Simulation summary

compound & space group & case & theory & result \\
\hline
D019 WCo3 & #194 & calculated at 600 K & r²SCAN & frequency ω at which the normalized cumulative κ_L reaches 50% 111 cm⁻¹; frequency ω at which the normalized cumulative κ_L reaches 90% 234 cm⁻¹ \\
tetragonal Ba2Ca2BiAsO & #107 & - & r2SCAN+rVV10 & largest phonon frequency in the Brillouin zone 366 cm⁻¹; highest long-wavelength LO phonon frequency ω_LO 344 cm⁻¹; average phonon frequency 145 cm⁻¹; Debye characteristic temperature from the first moment of the phonon spectrum 278 K; widest phononic band gap 0 cm⁻¹; phonon zero-point energy E_ZP 26.9 meV per atom \\